DFT results

We ran r2SCAN with HSE06 band edges on a substitutional K impurity at the Ba site (K_{Ba}) in double perovskite Ba2TmNbO6 (at the chemical potential limit most favorable to the defect) and found that its formation energy with Fermi level at valence band top (charge +1) is 0.98 eV, its formation energy with Fermi level at valence band top (charge 0) is 1.23 eV and its formation energy with Fermi level at valence band top (charge -1) is 1.85 eV.

When a substitutional K atom (K_{Ge}) in alpha-germanium (at the chemical potential limit most favorable to the defect) is calculated with r2SCAN with HSE06 band edges (remark: further charges may be stable), the formation energy with Fermi level at valence band top (charge 0) is 4.19 eV, the formation energy with Fermi level at valence band top (charge -1) is 4.20 eV, the formation energy with Fermi level at valence band top (charge -2) is 4.89 eV and the formation energy with Fermi level at valence band top (charge -3) is 5.70 eV.

We ran r2SCAN with HSE06 band edges on a substitutional O impurity at the P site (O_{P}) in zinc tetraphosphide [P41212] (Wyckoff site 8b, x = 0.01, y = 0.9, z = 0.13, growth conditions minimizing the defect formation energy) (remark: further charges may be stable) and found that its formation energy with Fermi level at valence band top (charge +1) is 0.67 eV and its formation energy with Fermi level at valence band top (charge -1) is 2.27 eV.

We ran r2SCAN+rVV10 with HSE06 band edges on a substitutional Li impurity at the Cd site (Li_{Cd}) in Cd2TeSe [I-42d] (at the chemical potential limit most favorable to the defect) and found that its formation energy with Fermi level at valence band top (charge +1) is 1.91 eV, its formation energy with Fermi level at valence band top (charge 0) is 1.13 eV and its formation energy with Fermi level at valence band top (charge -1) is 1.18 eV.